Simulation summary

Formula; Space group; System; Functional; Remark; Surface energy [J/m²]
(010)-oriented CdCu2GeTe3Se surface; #8; -; r2SCAN+rVV10; -; 0.6
(0001)-oriented BiNd3O6 surface; #148; -; DFT (r2SCAN); -; 0.8
(10-11)-oriented TiS surface; #187; -; DFT (LDA); -; 1.9
B4C; Cm; (31-1) surface; DFT (r2SCAN); may be polar; 3.2
Sr3CaSi2O8; C2/c; (11-2) surface; DFT (r2SCAN); -; 1.1
(031)-oriented Al6Sr2O11 surface; #58; -; DFT (r2SCAN); may be polar; 1.9
MgNi4O8; Imm2; (110) surface; r2SCAN+U; -; 0.8
(10-10)-oriented Mo2Sc3Si3 surface; #193; -; DFT (r2SCAN); -; 1.8
GeSi2As3; Cm; (10-2) surface; r2SCAN+D4; -; 0.6
ScIn28Ga3O48; P-1; (111) surface; DFT (r2SCAN); -; 1.0
(114)-oriented ZnPt4Ni3 surface; #139; -; DFT (r2SCAN); -; 1.7
(102)-oriented Al2SiS surface; #122; -; DFT (r2SCAN); -; 0.9